Within ωB97X-D3(BJ), the transition state of the gas-phase reaction HfCp2Cl2 + SiH(OSiH3)3 → HfHCpCl2 + Si(OSiH3)3(cyclo[CHCHCHCHCH]) (singlet path; second reactant: a molecular model of a hydride; surface modeled: silica) is found to have a r_Si–C (forming bond) of 2.10 Å and a MBO of the forming Si–C bond of 0.66.

A Hg substitutional on Si in 4H-silicon carbide (4H polytype, charge 0, spin 1, on the hexagonal site of Si, about Cs symmetry, nucleus: Hg with 4 C at 2.12 to 2.21 Å, part of the defect, 2.21 Å from the atom with the most spin) was studied in HSE06 (remark: the isotropic part lacks core polarization), where its ¹⁹⁹Hg hyperfine tensor eigenvalue of smallest absolute value equals -881 MHz, its ¹⁹⁹Hg hyperfine tensor eigenvalue of intermediate absolute value equals -882 MHz and its principal ¹⁹⁹Hg hyperfine coupling largest in magnitude equals -1167 MHz.

An interstitial As atom in wurtzite zinc oxide (No. 186) (defects of charge +3 at 1×10²⁰ cm⁻³, no scattering by free electrons or holes, mean over crystal directions) was studied in r2SCAN + T-matrix and Boltzmann transport (remark: this method missed its lab check on dopants that give free carriers; the defect's scattering is probably a little low; its structure depends on the supercell's size), where its lattice thermal conductivity κL at 300 K for a boundary mean free path of 20 nm equals 6.94 W m-1 K-1, its lattice thermal conductivity κL at 300 K for a boundary mean free path of 100 nm equals 10.6 W m-1 K-1 and its lattice thermal conductivity κL at 300 K for a boundary mean free path of 1000 nm equals 15.0 W m-1 K-1.

Within TASK, interstitial hydrogen near the interface between amorphous HfO2 and the underlying amorphous Al2O3 (d = 5.8 Å from interface 1 into a-HfO2, bonding: 1 O (q = +1), 3 Hf (q = -1)) (remark: one site in one model; a metastable level in HSE06; the H stays a proton, with its electrons on the stack's own atoms; the same calculation in HSE06 missed its lab check) is found to have a Fermi level above the amorphous HfO2 VBM at which charge states +1 and 0 have equal formation energy of 4.54 eV.

the reaction HI* → H* + I* on Ru(0001) precovered with 1.3 PhEt per nm² (1.59 nm² cell, PhEt: ethylbenzene) was studied in RPBE//rev-vdW-DF2 (remark: the clean surface's value is doubtful; the clean surface's cell may differ in width), where its change in transition-state energy from the clean surface, with both energies relative to the gas equals 0.36 eV.

a single iridium adatom on the clean (001) face of tetragonal W2N isostructural with β-Mo2N was studied in transition-state theory on RPBE with rev-vdW-DF2's prefactor (remark: the same calculation in r2SCAN+rVV10 missed its lab check on barriers; the adatom is only metastable, as it can enter the surface; the adatom is metastable, as it's lower once it enters or rearranges the surface; the surface is metastable, as it has a lower form), where its rate constant k_hop(25 °C) per path, easiest direction equals 2.7e-14 s⁻¹, its rate constant k_hop(100 °C) per path, easiest direction equals 3.9e-09 s⁻¹, its rate constant k_hop(250 °C) per path, easiest direction equals 0.0030 s⁻¹ and its rate constant k_hop(400 °C) per path, easiest direction equals 5.5 s⁻¹.

An O atom (in O4Ru; bonded to Ru, and to 2 Ga of the surface) of reacted RuO4 (split into O3Ru (on Ga and N) and O (on Ga)) on bare GaN(10-10) (coverage 1.01 per nm²) was studied in r2SCAN on r2SCAN+rVV10 geometries (remark: other products may be lower), where its O Bader charge (ground state) equals -1.09 e.

An ordered monolayer of the phosphonic acid C2H7O3P (R-PO(OH)2 → RPO3H* + ½ H2, R = ethyl) on bare Ir(111) surface (surface density 5.24 molecules per nm², 1 in each cell) was studied in rev-vdW-DF2, where its average number of molecule–surface bonds equals 2 per molecule and its mean molecule–substrate oxygen–iridium bond distance equals 2.16 Å.

Si on the Hf sublattice paired with a missing O atom at the 180° ferroelectric domain wall on (010) in polar orthorhombic (Pca2₁) HfO2 (tetragonal mode preserved across the wall, polar layers in registry, charge state 0, defect pair at (0, 0, 0) and (0.25, -0.25, 0.25) in the nonpolar parent cell, 3-fold coordinated O site, one pair per 53 Å² of wall, wall motion with O remaining inside its cation tetrahedron) was studied in PBEsol on r2SCAN+rVV10 geometries (remark: not checked against measurements), where its activation energy for motion of an equal area of pristine domain wall equals 0.234 eV.

Within PBEsol, Y diffusion along the Rh(111)/Ti-terminated TiN(111) coincidence interface (coincidence-site match of 16:13 surface cells, θ = 13.9°, TiN strain -0.4%, -0.4%) (remark: the same calculation in r2SCAN missed its lab check; an idealized interface) is found to have a diffusion barrier of the Y_RhV_Rh pair along [-101] of 2.13 eV and a diffusion barrier of the Y_RhV_Rh pair along [1-21] of 2.13 eV.

Bi migration by the vacancy mechanism in MoP (P-6m2) (on Mo's site, paired with a vacancy of Mo) was studied in PBEsol on r2SCAN geometries (remark: the same calculation in r2SCAN missed its lab check; a structure wasn't relaxed in its final electronic state; a saddle isn't fully relaxed; an upper bound), where its activation energy for diffusion with a frozen-in vacancy concentration equals 3.65 eV.

A Re substitutional on Al in 2H-aluminum nitride (net magnetization 1 μB (q = +3), 2 μB (q = +2)) was studied in HISS (remark: such values missed their lab check), where its relaxation energy in charge state +3, from the equilibrium geometry of charge state +2 equals 0.83 eV, its HR factor, q = +3, starting at the q = +2 geometry equals 13, its accepting-mode phonon energy ħΩ for charge state +3, along the +3/+2 configuration coordinate equals 57 meV, its relaxation energy in charge state +2, from the equilibrium geometry of charge state +3 equals 0.85 eV, its HR factor, q = +2, starting at the q = +3 geometry equals 13 and its accepting-mode phonon energy ħΩ for charge state +2, along the +3/+2 configuration coordinate equals 56 meV.

Within r2SCAN, Be on Zr's site in monoclinic ZrO2 (P21/c) (net spin 0 μB at charge 0 and 1 μB at charge -1, in a metastable form at charge -1) (remark: it has rearranged away from the named sites; the same atoms are lower as another defect; one charge is never the lowest (negative U); one vibration describes it poorly; from an extrapolated curve; such values missed their lab check) is found to have a HR factor, q = 0, starting at the q = -1 geometry of 31 and a HR factor, q = -1, starting at the q = 0 geometry of 96.

a layer of atomic N on the Si-terminated hexagonal MoSi2(10-11) surface (N coverage of 9.8 atoms/nm²) was studied in rev-vdW-DF2 (remark: this method missed its lab check on pure metals; the layer reconstructs the surface, and other reconstructions may be lower), where its integral adsorption energy per N atom relative to gaseous NH3 − 3/2 H2, negative if exothermic equals 0.05 eV.

An Al atom (in C4H10AlO; bonded to O and C, and to 3 O of the surface) of the adsorbed product of the step O-H* + AlMe2(OiPr) → O-AlMe(OiPr)* + CH4 on (0001)-oriented α-Al2O3 with its surface hydroxylated to 15.3 bridging OH per nm² (adsorbed at a surface density of 0.73 × 10¹⁴ per cm²) was studied in PBEsol ΔSCF on r2SCAN+rVV10 geometries (remark: its lab check passed, but had no case like this; its calibration, in a metal, may not carry over; the product may have lower forms), where its Al 2p3/2 binding energy (referenced to the vacuum level of the adsorbate-free surface, calibrated to one measured line) equals 77.37 eV.

Hf on Ge's site next to a vacancy of O in α-quartz GeO2 (P3121) (charge +1, spin 1/2, about C1 symmetry, nucleus: Hf with 5 O at 1.88 to 2.40 Å, part of the defect, 4.49 Å from the atom with the most spin) was studied in r2SCAN on HSE06 geometries (remark: this charge is never the stable one), where its N↑ − N↓ in the atom's Voronoi cell equals 0.000 electrons.